DFT results

## solute Ni at the Σ9 (111)/(-1-15) asymmetric grain boundary ([1-10] tilt axis) in fcc copper, A = 1.00 nm² per solute
r2SCAN results
remark: not checked against measurements
E_seg^FS (substitutional site in bulk Cu → most stable site on either fracture surface, negative = bound): 0.00 eV